Calculated properties

r2SCAN with spin–orbit coupling run on AgPH2S4 (P1) finished: SOC-induced valence-band spin splitting = 0.00 meV, α (VB spin splitting) = 0.08 eV Å, CB spin splitting = 1 meV
r2SCAN with spin–orbit coupling run on SrSiO3 (Pna21) finished: SOC-induced valence-band spin splitting = 6 meV, CB spin splitting = 0.00 meV
r2SCAN with spin–orbit coupling run on Sr2BiAuO6 (C2/m) finished: SOC-induced valence-band spin splitting = 0.00 meV, α (VB spin splitting) = 0.00 eV Å, CB spin splitting = 0.00 meV, spin-splitting coefficient α for conduction electrons = 0.00 eV Å
r2SCAN with spin–orbit coupling run on LiBiAs2O7 (C2) finished: SOC-induced valence-band spin splitting = 3 meV, CB spin splitting = 79 meV, spin-splitting coefficient α for conduction electrons = 0.55 eV Å
r2SCAN with spin–orbit coupling run on ZnSnP2O7 (P-1) finished: SOC-induced valence-band spin splitting = 0.00 meV, α (VB spin splitting) = 0.00 eV Å, CB spin splitting = 0.00 meV, spin-splitting coefficient α for conduction electrons = 0.00 eV Å
r2SCAN with spin–orbit coupling run on BaAlGeH (P3m1) finished: SOC-induced valence-band spin splitting = 20 meV, CB spin splitting = 18 meV
r2SCAN with spin–orbit coupling run on MgTiRhGa (F-43m) finished: SOC-induced valence-band spin splitting = 0.00 meV, α (VB spin splitting) = 0.06 eV Å, CB spin splitting = 0.00 meV, spin-splitting coefficient α for conduction electrons = 0.06 eV Å
r2SCAN with spin–orbit coupling run on Al3O4F (Cc) finished: SOC-induced valence-band spin splitting = 0.00 meV, CB spin splitting = 0.00 meV
r2SCAN with spin–orbit coupling run on RbLiMgO2 (C2/m) finished: SOC-induced valence-band spin splitting = 0.00 meV, α (VB spin splitting) = 0.00 eV Å, CB spin splitting = 0.00 meV, spin-splitting coefficient α for conduction electrons = 0.00 eV Å
r2SCAN with spin–orbit coupling run on yttrium metaphosphate (YP3O9) (Cc) finished: SOC-induced valence-band spin splitting = 1 meV, CB spin splitting = 0.00 meV
r2SCAN with spin–orbit coupling run on C11H11NO4 (P2_1) finished: SOC-induced valence-band spin splitting = 0.00 meV, CB spin splitting = 0.00 meV
r2SCAN with spin–orbit coupling run on barium chloroarsenate apatite finished: SOC-induced valence-band spin splitting = 0.00 meV, α (VB spin splitting) = 0.00 eV Å, CB spin splitting = 0.00 meV, spin-splitting coefficient α for conduction electrons = 0.00 eV Å
r2SCAN with spin–orbit coupling run on BaBiBSe4 (C2/m) finished: SOC-induced valence-band spin splitting = 0.00 meV, α (VB spin splitting) = 0.00 eV Å, CB spin splitting = 0.00 meV, spin-splitting coefficient α for conduction electrons = 0.00 eV Å
r2SCAN with spin–orbit coupling run on Zr2RhIrBi2 (Pm) finished: SOC-induced valence-band spin splitting = 0.00 meV, CB spin splitting = 0.00 meV, spin-splitting coefficient α for conduction electrons = 0.10 eV Å
r2SCAN with spin–orbit coupling run on ScGa2Cl5 (C2/c) finished: SOC-induced valence-band spin splitting = 0.00 meV, α (VB spin splitting) = 0.00 eV Å, CB spin splitting = 0.00 meV, spin-splitting coefficient α for conduction electrons = 0.00 eV Å
r2SCAN with spin–orbit coupling run on α-tin(II) sulfide finished: SOC-induced valence-band spin splitting = 0.00 meV, α (VB spin splitting) = 0.00 eV Å, CB spin splitting = 0.00 meV, spin-splitting coefficient α for conduction electrons = 0.00 eV Å